According to PET-OMAD-S (machine-learned potential), YZnPb (P63/mmc) has a shear modulus (Hill average) of 37.31 GPa, a Young's modulus (Hill average) of 92.75 GPa, an elastic constant C11 of 119.2 GPa, an elastic constant C12 of 43.84 GPa, an elastic constant C13 of 41.05 GPa and an elastic constant C33 of 70.30 GPa.
At the PET-OMat-S (machine-learned potential) level, YLuBi2 (P4/mmm) shows a shear modulus (Hill average) of 26.30 GPa, a Young's modulus (Hill average) of 67.69 GPa, an elastic constant C11 of 85.61 GPa, an elastic constant C12 of 53.30 GPa, an elastic constant C13 of 19.26 GPa and an elastic constant C33 of 121.1 GPa.
According to Stillinger-Weber (force field), SeTe2Zn3 (#119) has a shear modulus (Hill average) of 27.21 GPa, a Young's modulus (Hill average) of 71.84 GPa, an elastic constant C11 of 108.8 GPa, an elastic constant C12 of 42.88 GPa, an elastic constant C13 of 51.55 GPa and an elastic constant C33 of 90.73 GPa.
At the SevenNet-0 (machine-learned potential) level, Al2Li2SeTe3 (#5) shows a shear modulus (Hill average) of 11.64 GPa, a Young's modulus (Hill average) of 30.56 GPa, a Poisson's ratio (Hill average) of 0.313, a longitudinal speed of sound in a polycrystal of 3.353 km/s, a transverse speed of sound in a polycrystal of 1.748 km/s and an elastic Debye temperature of 189.8 K.
At the rVV10 level, C16H22Br6F2As2Sn (#2) shows a shear modulus (Hill average) of 3.92 GPa, a Young's modulus (Hill average) of 10.47 GPa and a Poisson's ratio (Hill average) of 0.336.
At the MACE-MPA-0 (machine-learned potential) level, tetragonal IrV shows a shear modulus (Hill average) of 116.9 GPa, a Young's modulus (Hill average) of 305.2 GPa, an elastic constant C11 of 475.6 GPa, an elastic constant C12 of 110.9 GPa, an elastic constant C13 of 193.1 GPa and an elastic constant C33 of 412.9 GPa.
At the MACE-MPA-0 (machine-learned potential) level, Al3CuNb2 (#166) shows a shear modulus (Hill average) of 90.12 GPa, a Young's modulus (Hill average) of 224.0 GPa, an elastic constant C11 of 270.5 GPa, an elastic constant C12 of 77.45 GPa, an elastic constant C13 of 86.75 GPa and an elastic constant C33 of 263.9 GPa.
According to SevenNet-l3i5 (machine-learned potential), Hf3Co2Ni2Si5 (Pmm2) has a shear modulus (Hill average) of 37.68 GPa, a Young's modulus (Hill average) of 104.5 GPa, a Poisson's ratio (Hill average) of 0.387, a longitudinal speed of sound in a polycrystal of 5.005 km/s, a transverse speed of sound in a polycrystal of 2.149 km/s and an elastic Debye temperature of 290.3 K.
According to PET-MAD-S 1.6 (machine-learned potential), ZnAl2SnN4 (Pm) has a shear modulus (Hill average) of 94.06 GPa, a Young's modulus (Hill average) of 239.6 GPa, a Poisson's ratio (Hill average) of 0.273, a longitudinal speed of sound in a polycrystal of 7.670 km/s, a transverse speed of sound in a polycrystal of 4.283 km/s and an elastic Debye temperature of 621.7 K.
At the PET-MAD-S 1.6 (machine-learned potential) level, Nb4Au3 (P6/mmm) shows a shear modulus (Hill average) of 72.31 GPa, a Young's modulus (Hill average) of 192.8 GPa, an elastic constant C11 of 297.3 GPa, an elastic constant C12 of 169.9 GPa, an elastic constant C13 of 121.3 GPa and an elastic constant C33 of 313.1 GPa.
At the MACE-MPA-0 (machine-learned potential) level, Ga5Te6 (#12) shows a shear modulus (Hill average) of 18.09 GPa, a Young's modulus (Hill average) of 47.34 GPa, a Poisson's ratio (Hill average) of 0.308, a longitudinal speed of sound in a polycrystal of 3.213 km/s, a transverse speed of sound in a polycrystal of 1.692 km/s and an elastic Debye temperature of 188.7 K.
According to PET-OMat-S (machine-learned potential), Sc4Ir2Zn (R-3m) has a shear modulus (Hill average) of 31.83 GPa, a Young's modulus (Hill average) of 86.84 GPa, a Poisson's ratio (Hill average) of 0.364, a longitudinal speed of sound in a polycrystal of 4.388 km/s, a transverse speed of sound in a polycrystal of 2.029 km/s and an elastic Debye temperature of 253.6 K.
According to MACE-MPA-0 (machine-learned potential), NiPd2Si4Zr (#6) has a shear modulus (Hill average) of 50.98 GPa, a Young's modulus (Hill average) of 135.2 GPa, a Poisson's ratio (Hill average) of 0.326, a longitudinal speed of sound in a polycrystal of 5.449 km/s, a transverse speed of sound in a polycrystal of 2.766 km/s and an elastic Debye temperature of 375.9 K.
At the vdW-DF-cx level, Ca3SnSe4 (P4/mmm) shows a shear modulus (Hill average) of 31.85 GPa, a Young's modulus (Hill average) of 79.29 GPa, an elastic constant C11 of 95.96 GPa, an elastic constant C12 of 44.87 GPa and an elastic constant C13 of 15.57 GPa.
According to PET-OMat-S (machine-learned potential), LaRu12 (I4/mmm) has a shear modulus (Hill average) of 78.08 GPa, a Young's modulus (Hill average) of 203.0 GPa, an elastic constant C11 of 312.9 GPa, an elastic constant C12 of 90.21 GPa, an elastic constant C13 of 102.5 GPa and an elastic constant C33 of 308.4 GPa.
According to MACE-MPA-0 (machine-learned potential), CuF3Tl (#221) has a shear modulus (Hill average) of 22.27 GPa, a Young's modulus (Hill average) of 60.17 GPa, an elastic constant C11 of 87.42 GPa, an elastic constant C12 of 57.09 GPa, an elastic constant C44 of 28.82 GPa and a Poisson's ratio (Hill average) of 0.351.